DFT results

formula & space group & system & theory & remark & result & observed \\
\hline
RbCl & Cmmm, orthorhombic & Ba-for-Rb substitution, 12.5% Ba doping, -1.2% biaxial strain in the (110) plane & PBEsol & doubtful: the moment doesn't fit the electron count, so bands are partly filled on this k-mesh & total spin moment ms of the cell 0.682 Bohr magnetons; highest spin moment of any atom 0.070 Bohr magnetons & - \\
Th8CdCu3 & P422 & - & r2SCAN & - & volumetric mass density 11.28 g/cm3; average nearest-neighbor distance 3.003 angstrom; average bond length from Cu to its 10 closest atoms 3.074 angstrom; average bond length from Cd to its 10 closest atoms 3.144 angstrom & - \\
HfPtSi2 & Pmc2_1, orthorhombic & (010) surface plane, film thickness 6.8 Å & PBE & - & density of states within about 0.2 eV of the Fermi energy 0.677 states/eV per atom & - \\
GaAl3B2N6 & Cm & Zn substituting for Al (site 3 of 3), 1 in 9 & PET-OMat-S+D3(BJ) (machine-learned potential) & - & ΔE_sub 3.8 eV & - \\
α-quartz SiO2 & - & (0001) surface plane, film thickness 9.1 Å & PBEsol+D3(BJ) & doubtful: it includes the strain energy of another functional's geometry & surface formation energy 2.4 J/m^2 & SiO2 (quartz, P3121): mean surface energy = 0.78 J/m² (powder) \\
wurtzite AlN & - & C-for-N substitution, 1 in every 18 substituted & PBE+D3(BJ) & doubtful: it includes the strain energy of another functional's geometry & ΔE_sub 5.1 eV & - \\
PbCO3 & - & (010) film, about 8 Å thick, with S for the outermost O & HSE06@PBE & - & theoretical VBM–CBM gap 3.3 eV & - \\
LiGaAsI & R3m, rhombohedral & (11-20) surface plane, film thickness 6.2 Å & r2SCAN & - & VBM depth below vacuum 5.2 eV & - \\
VFe2Al & Fm-3m & Zn substituting for Fe, 1 in 16 & PW91 & - & density of states within about 0.4 eV of the Fermi energy 0.360 states/eV per atom & - \\
HfZrS4 & P-3m1, trigonal & - & PBE+D3(BJ) & - & a-axis length 3.616 angstrom; c 11.47 angstrom & - \\
ecandrewsite (ZnTiO3) & - & neutral Li in an interstitial position, vs. pure elements, 40 atoms/cell & SevenNet-l3i5 (machine-learned potential) & - & defect formation enthalpy ΔHf -0.7 eV & - \\
LuYO3 & P3m1, trigonal & (11-20) surface plane, film thickness 7.2 Å & PBE & - & VBM depth below vacuum 4.5 eV & - \\
In3Al2P3As2 & R3m, rhombohedral & - & PBE & without LO-TO splitting & highest-frequency Γ mode without LO–TO splitting 419 cm-1 & - \\
TaNbN2 & Pmc21 & (010) surface, 11.5 Å film & PBE & - & density of states within about 0.2 eV of the Fermi energy 0.420 states/eV per atom & - \\
SnGeO4 & P-42_1m, tetragonal & (100) surface plane, film thickness 9.3 Å & HSE06 & - & VBM depth below vacuum 9.3 eV & - \\
rock salt PbS & - & (110) surface plane, film thickness 12.5 Å & LDA & - & electron affinity χ 3.8 eV & PbS (Fm-3m): electron affinity = 4.6 eV (300 K) \\
AlSb & F-43m, cubic & (110) surface plane, film thickness 10.9 Å & TPSS & - & electron affinity χ 4.4 eV & electron affinity = 3.6 eV (single crystal, (110) face, 300 K) \\
WZ AlAs & - & - & HSE06@PBE & - & theoretical VBM–CBM gap 2.4 eV & AlAs (cubic, F-43m): band gap = 2.16 eV (indirect) \\
HfZr2N3 & P-3m1, trigonal & (10-10) surface plane, film thickness 8.3 Å & PBEsol & - & density of states within about 0.2 eV of the Fermi energy 0.501 states/eV per atom & - \\
Ga2AlAsSb2 & P3m1, trigonal & Si-for-Sb substitution (next to 3 Al and 1 Ga), 1 in every 8 substituted & r2SCAN & doubtful: it includes the strain energy of another functional's geometry & ΔE_sub 1.0 eV & - \\
molybdenite (MoS2) & P6_3/mmc, hexagonal & neutral missing Mo atom, simulation box of 24 atoms & PBE+D3(BJ) & doubtful: the moment doesn't fit the electron count, so bands are partly filled on this k-mesh & theoretical HOMO-LUMO gap 0.000 eV & - \\
ScInN2 & P4/mmm, tetragonal & (110) surface plane, film thickness 11.3 Å & PBE & - & theoretical Eg^dir 0.772 eV & - \\
CuS & P4_2/mmc, tetragonal & Li-for-Cu substitution, 1 in every 16 substituted & PBEsol & - & density of states within about 0.4 eV of the Fermi energy 0.361 states/eV per atom & - \\
InGaAlN3 & P2_1, monoclinic & - & PBE & - & theoretical Eg^dir 1.750 eV & - \\